Pd4 S1 (#114), (001) slab, S termination above 2 Pd / DFT-r2SCAN / work function: 5.28 eV
kotoite-type Mg3(BO3)2, substitutional aluminum on the magnesium site (AlMg), Wyckoff 2a (0, 0, 0), at the chemical potential limit that most favors the defect / r2SCAN with HSE06 band edges (remark: further charges may be stable) / formation energy with Fermi level at valence band top (charge +1): -3.35 eV
Ni3V2O8 (Cmce), neutral O vacancy, site 16g at 0.23 0.12 0.5, O-rich / r2SCAN+U / formation energy: 4.98 eV
YF3 (P-3c1), (10-11) surface, ending in F over half a plane of F, half a plane of F and Y / DFT-r2SCAN / filled surface states above valence top: 0.40 eV / empty surface states below conduction bottom: 0.33 eV / tensile surface stress averaged over directions: 1.4 N/m
tetragonal Mo5Si3, (101) slab, Mo termination above Si / DFT-r2SCAN / outer atoms move out from slab middle (Mo): -0.33 Å
C13H10CdFNO5 (#2), (011) slab, O termination above 2 H / r2SCAN+rVV10 / surface energy: 0.20 J/m²
C13H20N2O (#2), substitutional chlorine on the oxygen site (ClO), assuming phase equilibrium with the bulk decomposition products / r2SCAN+rVV10 with HSE06 band edges / formation energy with Fermi level at valence band top (charge +1): 1.62 eV / formation energy with Fermi level at valence band top (charge 0): 3.27 eV / formation energy with Fermi level at valence band top (charge -1): 6.55 eV
tetragonal Zn2TiO4, substitutional fluorine on the oxygen site (FO), 8d site (0.02, 0.26, 0.25) / DFT-HSE06 (remark: further charges may be stable) / transition level above valence band (+1/0): 3.59 eV / transition level below conduction band (+1/0): 0.57 eV
Li2PdO2 (Immm), Li on Pd's site / r2SCAN with HSE06 band edges (remark: further charges may be stable) / emission width at 300 K (electron capture at charge 0): 0.52 eV
Hf3 Nb1 O1 (#221), (111) slab, a half-occupied layer of O termination above Hf3Nb / DFT-r2SCAN / work function: 4.31 eV
Mg3 O4 Zn1 (#65), (010) slab, MgZnO2 termination above Mg2O2, from the bulk band edges / DFT-r2SCAN / ionization potential: 5.49 eV
skutterudite CoP3 / r2SCAN with HSE06 band edges / p type limit above valence band: -1.82 eV / n type limit below conduction band: -0.98 eV
1T-HfSe2, substitutional bromine on the selenium site (BrSe) / r2SCAN+rVV10 with HSE06 band edges / transition level above valence band (+1/0): 1.14 eV / transition level below conduction band (+1/0): 0.01 eV
CsCl-type MgRh (#221), (111) slab, Mg termination above Rh and, on the other side, Rh termination above Mg / DFT-r2SCAN / mean surface energy: 2.08 J/m² / mean tensile surface stress averaged over directions: 1.3 N/m
HfTaCr4 (F-43m), (100) surface, ending in half a plane of Hf over 2 Cr / DFT-r2SCAN / mean surface energy: 3.52 J/m² / mean tensile surface stress averaged over directions: 4.0 N/m
Se3 Si1 Sn1 (#14), substitutional phosphorus on the silicon site (PSi), in the growth environment that most promotes this defect / r2SCAN+rVV10 with HSE06 band edges (remark: further charges may be stable) / formation energy with Fermi level at valence band top (charge +1): 0.23 eV / formation energy with Fermi level at valence band top (charge -1): 2.05 eV